With r2SCAN, we obtain for a Zn atom (bonded to 4 O; 2.56 Å from the defect) at an O vacancy (charge +2; the missing O was bonded to 2 In and 2 Zn; nearest metals In at 2.5 Å, Zn at 2.6 Å, Zn at 2.6 Å, Zn at 2.6 Å and In at 2.7 Å) in a-InGaZnO (In:Ga:Zn = 5:1:6) (remark: not checked against measurements; a learned potential made the glass; without the cell's charged background, about 0.2 eV higher per unit of positive charge; with the core hole its sign may differ) a ΔEB(Zn 1s, initial state) with respect to the pristine-film Zn average of -0.06 eV and an initial-state ΔBE(Zn 1s) vs. the same atom without the defect of 0.06 eV.

Calculations on Zn at an interstitial site in zinc-blende AlSb with DD-RSH-CAM (remark: a lower state may be missing; this method missed its lab check on levels) yield a no-phonon line energy for electron trapping by the defect in charge state +1 of 1.05 eV, a lattice relaxation energy for electron capture by the +1 charge state of 0.07 eV, a luminescence band maximum for radiative capture of an electron by the defect with charge +1 of 0.98 eV and a luminescence band width at 300 K for capture of an electron by the defect with charge +1 of 0.14 eV.